First-principles data

| formula | case | theory | remark | mean nearest-neighbour distance of cadmium [Å] | displacement of the Cd atom from its ideal lattice site [Å] | mean nearest-neighbour distance at the substitution site in the pristine host [Å] |
|---|---|---|---|---|---|---|
| SiGe (space group F-43m) doped with 7.3×10²⁰ cm⁻³ Cd occupying 3.12% of the Ge sublattice | ordered alloy, periodic array of neutral dopants, at the undoped r2SCAN lattice, site symmetry -43m | DFT (r2SCAN) | not checked against measurements | 2.500 | 0.00 | 2.402 |